We ran r2SCAN on a Zn atom (bonded to 4 O at 1.89 to 2.03 Å) in amorphous indium gallium zinc oxide with an atomic ratio of In:Ga:Zn = 1:1:4 (pristine, quenched model 4) (remark: such values missed their lab check; a learned potential made the glass; the sign means little, as η is near 1) and found that its ⁶⁷Zn quadrupolar coupling constant C_Q is -21.4 MHz and its EFG asymmetry parameter η is 0.90.
We ran LAK on r2SCAN geometries on a Zn atom (bonded to 4 O; 2.37 Å from the defect) at an O vacancy holding one H (charge -1; as H on metal; the missing O was bonded to 1 Ga and 2 Zn; nearest metals Ga at 1.6 Å, Zn at 2.4 Å, Zn at 2.8 Å, Zn at 3.3 Å and Ga at 3.3 Å) in low-density a-InGaZnO4 (ρ = 5.53 g/cm³) (remark: such values missed their lab check; a learned potential made the glass; metals trap two of the electrons, and in HSE06 such forms are almost never as stable as charge +1) and found that its ⁶⁷Zn quadrupolar coupling constant C_Q is 33.8 MHz.